[LDA (VWN)] CaPtAuIn [R3m], on the lattice of SrPtAuIn: calculated band-gap energy = 0.00 eV